First-principles data

At the DFT (LDA) level, a (100) surface slab of HgZnS$_2$ (about 10 Å thick, orientation given in the ordered crystal's axes, with selenium in place of the outermost sulfur) shows an electron affinity (EA) of 4.7 eV.

At the DFT-PBEsol level, a 2D form of W$_4$MoS$_6$Te$_4$ (remark: doubtful) shows an electron affinity (EA) of 3.5 eV.

According to DFT-r2SCAN, AgCd$_2$AlSe$_4$(100) surface (space group I$\bar{4}$2m, no. 121) (12.0-Å-thick slab) has an electron affinity (EA) of 4.8 eV.

At the DFT (LDA) level, Pb$_3$SnSe$_4$(100) surface (space group I4/mmm, no. 139) (15.2-Å-thick slab) shows an electron affinity (EA) of 4.1 eV.

According to BLYP, MgZnS$_2$(110) surface (space group I$\bar{4}$2d, no. 122) (5.9-Å-thick slab) has an electron affinity (EA) of 2.7 eV.

According to DFT-r2SCAN, Cs$_2$BaI$_4$(010) surface (space group C2/m, no. 12) (12.7-Å-thick slab) has an electron affinity (EA) of 2.0 eV.

At the DFT-r2SCAN level, the (001) surface of BaAg2HfSe4 (space group I222) (8.5 Å film) shows an electron affinity (EA) of 3.7 eV.

According to HSEsol, GaAl$_2$As$_3$(10$\bar{1}$0) surface (space group P6$_3$mc, no. 186) (10.4-Å-thick slab) has an electron affinity (EA) of 3.8 eV.

According to TASK, a 2D form of ThOI$_2$ (space group R3m, no. 160) (4 monolayers) has an electron affinity (EA) of 3.6 eV.

At the DFT-r2SCAN level, Ga$_3$AlN$_2$P$_2$(11$\bar{2}$0) surface (space group R3m, no. 160) (3.5-Å-thick slab) shows an electron affinity (EA) of 3.2 eV.

According to TM, a 2D form of ZrBrCl has an electron affinity (EA) of 3.9 eV.

At the HISS level, Ag$_2$CdSiSSe$_3$(010) surface (space group Cm, no. 8) (4.1-Å-thick slab) shows an electron affinity (EA) of 3.1 eV.

At the DFT-HSE06 level, a sheet of V2CdBr6 shows an electron affinity (EA) of 3.0 eV.

At the sX-LDA level, BeHgZnTe$_3$(010) surface (space group Imm2, no. 44) (8.5-Å-thick slab) shows an electron affinity (EA) of 3.7 eV.

At the DFT-r2SCAN level, a (11$\bar{2}$0) surface slab of CdInSbSe (thickness: approx. 9 Å, indexing: ordered cell) shows an electron affinity (EA) of 3.8 eV.

According to DFT-HSE06, YAgS$_2$(100) surface (space group P2/m, no. 10) (19.4-Å-thick slab) has an electron affinity (EA) of 2.5 eV.

At the DFT-r2SCAN level, MgCuInTe$_3$(010) surface (space group Cm, no. 8) (6.6-Å-thick slab) shows an electron affinity (EA) of 4.0 eV.

At the DFT-PBEsol level, MgHg$_2$S$_3$(100) surface (space group Cmc2$_1$, no. 36) (6.1-Å-thick slab) shows an electron affinity (EA) of 4.1 eV.

At the DFT-r2SCAN level, the (001) surface of Ba2NbN3 (space group C2/c) (13.1 Å film) shows an electron affinity (EA) of 1.5 eV.

According to r²SCAN+D3(BJ), the (001) surface of K2RuBr6 (space group C2/m) (11.8 Å film) has an electron affinity (EA) of 5.4 eV.

According to r²SCAN+D3(BJ), a sheet of Pt4S3Se5 (space group Cm) (2 layers) (remark: doubtful) has an electron affinity (EA) of 4.3 eV.

At the TASK level, LiMgN(110) surface (space group F$\bar{4}$3m, no. 216) (5.3-Å-thick slab) shows an electron affinity (EA) of 1.5 eV.

According to DFT-PBEsol, Th$_2$N$_2$Se(11$\bar{2}$0) surface (space group P$\bar{3}$m1, no. 164) (8.0-Å-thick slab) has an electron affinity (EA) of 2.4 eV.

At the r²SCAN+D4 level, the (110) surface of FrTlCl3 (space group Fm-3m) (7.8 Å film) shows an electron affinity (EA) of 4.4 eV.